Q: What does r²SCAN, against HSE06's band edges give for a Mn substitutional on Ge (Mn$_\text{Ge}$) in orthorhombic ordered Sn$_{0.75}$Ge$_{0.25}$O$_{2}$ (Immm, no. 71)?
A: The acceptor ionization energy is 2.83 eV and the min(E$_{T}$ − E$_{V}$, E$_{C}$ − E$_{T}$) for the deepest defect level is 0.04 eV.

Task: estimate the r²SCAN, against HSE06's band edges result for a Na substitutional on Sr (Na$_\text{Sr}$) in monoclinic strontium dialuminate (C2/c, no. 15).
Answer: acceptor ionization energy 1.68 eV and min(E$_{T}$ − E$_{V}$, E$_{C}$ − E$_{T}$) for the deepest defect level 1.68 eV